{"formula": "MnLaSbO6", "sg": "P312, no. 149", "case": "at 9 gigapascals", "xc": "LMBJ", "electron effective mass [m_e]": 2.27}
{"formula": "carbon disulfide", "sg": "Cmce, no. 64", "case": "at 0.5 gigapascals", "xc": "r²SCAN+D3(BJ)", "remark": "doubtful", "electron effective mass [m_e]": 0.94}
{"formula": "C4Se6", "sg": "P21/c", "xc": "HSE06+D3(BJ)", "remark": "doubtful", "electron effective mass [m_e]": 1.40}
{"formula": "Pb3Hg2S4Se", "sg": "I-4m2", "case": "on the lattice of Cd3Hg2S4Se", "xc": "v2-sregTM", "remark": "doubtful", "electron effective mass [m_e]": 0.52}
{"formula": "B2 barium oxide", "observed": "BaO (phase not stated): electron mass 0.59 m_e (600 K, Hall mobility)", "xc": "HSE06", "electron effective mass [m_e]": 0.45}
{"formula": "carbon dioxide-III", "case": "at 0.5 gigapascals", "xc": "r²SCAN+D4", "electron effective mass [m_e]": 0.71}
{"formula": "ordered PbMgS0.5Se1.5", "sg": "P3m1, no. 156", "case": "in the Pb2Cd2SSe3 lattice", "xc": "PBEsol", "electron effective mass [m_e]": 0.43}
{"formula": "ordered In0.8Al0.2P0.4Sb0.6", "sg": "C2, no. 5", "xc": "HSE06", "electron effective mass [m_e]": 0.06}
{"formula": "Al3Ga4N2As5", "sg": "Imm2, no. 44", "xc": "r²SCAN", "remark": "doubtful: the gap is so narrow that the bands may be inverted", "electron effective mass [m_e]": 0.07}
{"formula": "orthorhombic lead(II) oxide", "xc": "LDA", "electron effective mass [m_e]": 0.33}
{"formula": "ordered Hf0.5Zr0.5Mo2O8", "sg": "C2, no. 5", "case": "at 20 gigapascals", "xc": "GLLB-SC", "remark": "doubtful", "electron effective mass [m_e]": 2.89}
{"formula": "BeCN2", "sg": "I-42d, no. 122", "case": "+1.5% (001) biaxial strain, out-of-plane dimension fixed", "xc": "HSE06", "electron effective mass [m_e]": 0.85}